First-principles data

hydroxylated (-111) surface of monoclinic HfO2 with 2.3 terminal OH/nm² and 2.3 bridging OH/nm², band of the O-H stretch of hydrogen-bonded OH bonded to two Hf (2 modes per cell) at the reacting site before the step O-H* + Hf(OMe)4 → O-Hf(OMe)3* + MeOH, 1.3 nm² surface cell; r²SCAN+rVV10 (remark: such values missed their lab check in r2SCAN+rVV10); harmonic wavenumber (intensity-weighted mean) 3110 cm-1; harmonic wavenumber with D in place of H 2269 cm-1
the aqueous oxidation of the Si-H bond of Si(SiH3)(OH)2-H (a cluster model of silicon) by H2O2, 3 further explicit waters, etchant at 1 mol/L, multistep oxidation; DLPNO-CCSD(T)/CBS//B3LYP-D4 plus ωB97M-V/SMD solvation (remark: this method missed its lab check); Gibbs energy barrier at 25 °C (largest rise from the reactants or any minimum reached first) 121.4 kJ/mol; log10 of the Eyring rate per bond in s⁻¹ (25 °C, 1 mol/L of etchant) -8.5
gaseous W(NtBu)2I2; PBE0-D3(BJ); W-N distance (centre to ligand) 1.731 Å; W-I distance (centre to ligand) 2.636 Å; intrinsic atomic orbital charge on the central W 1.14 e; Bader charge on the central W 2.13 e
fcc Ni, interstitial N (N_i) diffusion, path: the lowest for long-range travel; PBEsol (remark: the same calculation in RPBE missed its lab check); migration volume (positive if pressure raises the barrier) 1.8 Å³; slope of the migration barrier with tensile biaxial strain in the (111) plane (minimum over orientations) -178 meV/%; slope of the migration barrier with tensile biaxial strain in the (111) plane (maximum over orientations) 11 meV/%; slope of the migration barrier with tensile strain under uniaxial stress along [100] -7 meV/%
surface reaction Ir(CH2CHCH2)(CO)3(ads) + H(ads) → Ir(CO)3(ads) + CH3CHCH2(ads) on Al/Ir-terminated IrAl(110); harmonic transition-state theory on optB88-vdW//rev-vdW-DF2 (remark: the same calculation in rev-vdW-DF2 missed its lab check on barriers; only an estimate, as no saddle converged); log10 of the forward rate constant in s⁻¹ (200 °C, per site at unit coverages) 6.6; log10 of the forward rate constant in s⁻¹ (300 °C, per site at unit coverages) 7.8; log10 of the forward rate constant in s⁻¹ (400 °C, per site at unit coverages) 8.7; log10 of the backward rate constant in s⁻¹ (300 °C, per site at unit coverages) 5.8
wurtzite Zn0.67Mg0.33O with aluminum substituted on 8.33% of cation sites and a compensating cation-vacancy concentration of 4.17% of cation sites, zero stress, single Zn26Mg16Al4O48 SQS, monodomain state; r²SCAN+rVV10 (remark: not checked against measurements); piezoelectric constant e33 1.77 C/m²; piezoelectric constant e31 -0.63 C/m²; piezoelectric constant e15 -0.45 C/m²; piezoelectric constant e31,f of a clamped film -1.84 C/m²
the aqueous reaction HCl + GeH2(SiH3)2 → GeH2Cl(SiH3) + SiH4, undissociated molecules at 1 mol/L in pure water, no explicit solvent; ωB97M-V/C-PCM//B3LYP-D4 (remark: checked against only a few measurements); Gibbs energy of reaction at 25 °C -52.3 kJ/mol
MoPt in Pmma; r2SCAN (remark: not checked against measurements); electron-phonon coupling constant λ 0.403; transport electron-phonon coupling constant λ_tr (along a) 0.402; transport electron-phonon coupling constant λ_tr (along b) 0.558; transport electron-phonon coupling constant λ_tr (along c) 0.377; logarithmic average phonon energy ω_log 19.0 meV
the reaction AlH3(N(CH3)3)* → AlH2(N(CH3)3)* + H* on W(110); r²SCAN+rVV10//rev-vdW-DF2 (remark: the same calculation in rev-vdW-DF2 missed its lab check; it probably has a faster way to split); activation barrier from the adsorbed reactant 0.09 eV; energy of the transition state relative to the gas-phase reactant -4.33 eV
shorted HfO2 FeCAP (Pca21 phase, (001) orientation) with CoAl(110) on both sides, single-domain slab with 8 cation planes, CoAl in the CsCl structure strained to fit it, atomically abrupt interfaces, polarization measured from the cubic fluorite structure; r²SCAN+rVV10 (remark: not checked against measurements; the electrode is strained by up to 7.3%); out-of-plane polarization in the film's middle as a share of the bulk's 118 %
amorphous SiO2 with 4.1 F per nm², surface Si atom (bonded to F and 2 O, and to C of the adsorbate; 1.5 Å below the adsorbate-free surface's top heavy atom) beside reacted AlMe3 (split into C2H6Al (on F and O) and CH3 (on Si)), coverage 0.69 per nm²; HSE06 ΔSCF on r²SCAN+rVV10 geometries (remark: its lab check passed, but had no case like this; one small patch, and a learned potential made the glass; the surface is metastable, as it has a lower form; other products may be lower); core-level Si 2p3/2 binding energy (from the vacuum level of the adsorbate-free surface, calibrated to one measured line) 108.93 eV; core-level Si 2p3/2 binding-energy shift (relative to the substrate's own line) -0.64 eV
gaseous InHBr⁺, singlet, cation of: bromohydridoindium; ωB97X-D3(BJ); In-H distance 1.652 Å; In-Br distance 2.324 Å; Br-In-H angle 180 degrees
•Ga≡N3 defect near the interface of SiO2 on polar-face Al0.25Ga0.75N, 0.6 Å into the Al0.25Ga0.75N from interface 1, the metal face, (0001), of Al0.25Ga0.75N against SiO2, total charge 0, reaction: Ga• + HCl → Ga-Cl + H; HSE06 (remark: one path at one site in one model; the released atom ends up bonded, not free; an end point may not be fully relaxed; may include a change elsewhere in the stack; not checked against measurements); energy of the final state relative to the neutral dangling bond alone and HCl in the gas -0.02 eV; reaction energy from separated reactants to separated products 0.86 eV
HCOO/Rh(111), supercell area of 1.01 nm²; RPBE//rev-vdW-DF2; mean formation energy per adsorbate (8.9 per nm², against H2O(g), CH4(g) and H2(g)) 2.69 eV; mean formation energy per adsorbate (9.9 per nm², against H2O(g), CH4(g) and H2(g)) 2.99 eV
encounter complex of Ru(CH2CHCHCH2)(CO)2 and SiH2Cl2 en route to the oxidative-addition product RuH(CH2CHCHCH2)(SiHCl2)(CO)2 in the gas phase, calculated as a singlet; ωB97X-D3(BJ); Si-H distance (bond that the reaction breaks) 1.47 Å; Si-H Mayer bond order (bond that the reaction breaks) 0.95; Ru-Si distance (bond that the reaction forms) 3.30 Å; Ru-Si Mayer bond order (bond that the reaction forms) 0.07; Ru-H distance (bond that the reaction forms) 3.41 Å; Ru-H Mayer bond order (bond that the reaction forms) 0.00
Si–F bond-breaking reaction in the aqueous acid hydrolysis of Si(OH)F2-F by H3O⁺, 3 additional explicit H₂O, etchant at 1 mol L⁻¹, associative reaction path; ωB97M-V/C-PCM//B3LYP-D4 (remark: this method missed its lab check; the change with temperature is unreliable; probably too high, as the hydronium must stay beside the bond); log10 of the Eyring rate per bond in s⁻¹ (80 °C, 1 mol/L of etchant) -2.9; log10 of the Eyring rate per bond in s⁻¹ (160 °C, 1 mol/L of etchant) -2.0